Calculated properties

When the etch step (*Si)3SiH + H2O(g) → (*Si)2SiH(OH) + *SiH (H2O breaking the Si-Si back bond) on Si(111) capped by a monolayer of H, one on each topmost Si (1.15 nm² cell) is calculated with transition-state theory on ωB97M-V//r²SCAN+rVV10 with a CCSD(T) cluster correction (remark: r2SCAN+rVV10 missed its lab check on barriers), the log10 of the reaction rate per free site (s⁻¹) from the gas at 1 Torr and 25 °C is -29.3, the log10 of the reaction rate per free site (s⁻¹) from the gas at 1 Torr and 250 °C is -15.7 and the log10 of the reaction rate per free site (s⁻¹) from the gas at 1 Torr and 600 °C is -8.3.
We ran transition-state theory on r²SCAN+rVV10 on the reaction Ge2H6(g) → GeH3* + GeH3* (dissociative adsorption) at neighbouring atoms of two dimers in one row (bare Ge and bare Ge) on H-terminated Si(001)-(2×1) except at the reaction site (2.36 nm² cell) (remark: this method missed its lab check on barriers) and found that its log10 of the reaction rate per free site in s⁻¹ from the gas at 1 Torr and 400 °C is 0.4, its log10 of the reaction rate per free site in s⁻¹ from the gas at 1 Torr and 600 °C is 0.6, its log10 of the reaction rate per free site in s⁻¹ from the gas at 1 Torr and 800 °C is 0.9, its log10 of the reaction rate per free site in s⁻¹ from the gas at 1 Torr and 1000 °C is 1.0, its log10 k (s⁻¹) for barrier crossing from the adsorbed state, 400 °C is 8.2 and its log10 k (s⁻¹) for barrier crossing from the adsorbed state, 600 °C is 9.1.
When the reaction O-H* + NbCl5 → O-NbCl4* + HCl (first ligand exchange) on α-cristobalite SiO$_{2}$(101) surface with 4.9 single silanol groups/nm² (1.63 nm² cell) is calculated with transition-state theory on rev-vdW-DF2//r²SCAN+rVV10 (remark: r2SCAN+rVV10 missed its lab check on barriers), the log10 of the reaction rate per free site (s⁻¹) from the gas phase at 1 Torr and 100 °C is 4.5, the log10 of the reaction rate per free site (s⁻¹) from the gas phase at 1 Torr and 200 °C is 3.5, the log10 of the reaction rate per free site (s⁻¹) from the gas phase at 1 Torr and 300 °C is 2.9, the log10 of the reaction rate per free site (s⁻¹) from the gas phase at 1 Torr and 400 °C is 2.4, the log10 k for the surface reaction of the adsorbed reactant (k in s⁻¹, 100 °C) is 5.8 and the log10 k for the surface reaction of the adsorbed reactant (k in s⁻¹, 200 °C) is 7.2.